Simulation summary

formula & symmetry & case & functional & E$_{sol}$(Cu) [eV] & enthalpy of solution of Cu at saturation [eV] & volume change per Cu solute atom [Å^3] & solution enthalpy difference (at saturation minus from the element) [eV] \\
\hline
monoclinic V$_{8}$GaC$_{4}$ & #12 & Cu in dilute solid solution & r2SCAN & 0.53 & 0.53 & -1.4 & 0.00 \\
W7Mo & Im-3m & dilute Cu solute & r2SCAN & 1.46 & 1.46 & -3.1 & 0.00 \\
tetragonal pentatantalum trisilicide & - & Cu in dilute solid solution & r2SCAN & 0.64 & 0.81 & 0.0 & 0.17 \\
L12 ScIr3 & Pm-3m & dilute Cu solute & r2SCAN & 0.48 & 0.48 & -1.5 & 0.00 \\
Nb5N6 & P63/mcm & dilute Cu solute & r2SCAN & 0.66 & 0.66 & -1.1 & 0.00 \\
rhombohedral TiNbC$_{2}$ & #166 & Cu in dilute solid solution & r2SCAN & 2.68 & 2.68 & 8.4 & 0.00 \\
Ta2GaN & P63/mmc & dilute Cu solute & r2SCAN & 0.25 & 0.52 & -1.2 & 0.28 \\
σ-Nb$_{2}$Pt & - & Cu in dilute solid solution & r2SCAN & -0.05 & -0.05 & -3.2 & 0.00 \\
Ta$_{3}$AlC$_{2}$ MAX phase & - & Cu in dilute solid solution & r2SCAN & 0.82 & 1.04 & -0.4 & 0.22 \\
cubic TiTa$_{3}$C$_{4}$ & #221 & Cu in dilute solid solution & r2SCAN & 2.77 & 2.77 & 8.3 & 0.00 \\
rhombohedral ScHfN$_{2}$ & #166 & Cu in dilute solid solution & r2SCAN & 1.70 & 1.70 & 0.0 & 0.00 \\
orthorhombic Hf$_{3}$Co & #63 & Cu in dilute solid solution & r2SCAN & -0.29 & 0.17 & 1.4 & 0.46 \\